Calculated properties

| crystal | symmetry | theory | electrons per atom (filled shells, Ag 4d) | band centre from the Fermi level (filled shells, Ag 4d) [eV] | electrons per atom (filled shells, Au 5d) | band centre from the Fermi level (filled shells, Au 5d) [eV] | electrons per atom (filled shells, Sn 5s) | band centre from the Fermi level (filled shells, Sn 5s) [eV] |
|---|---|---|---|---|---|---|---|---|
| Ca2AgAu3Sn4 | P-4m2 | r2SCAN meta-GGA | 9.8 | -5.15 | 9.7 | -5.07 | 1.6 | -7.46 |